First-principles data

With hybrid DFT (HSE06), we obtain for hexagonal SrZn$_2$Pd$_3$ (P6/mmm) (remark: doubtful: the cell and its end members may not have kept one structure) an energy of mixing from SrZn5 and SrPd5 in the P6/mmm structure of -416.4 meV/atom.